Calculated properties

Be₃Zn₂MgS₆ (Pc, no. 7) by r2SCAN meta-GGA => net magnetic moment μ 0.00 μB/atom
Ba₅P₃ (R3̄m, no. 166) by r2SCAN+rVV10 (remark: the magnetic order is undecided) => net magnetic moment μ 0.12 μB/atom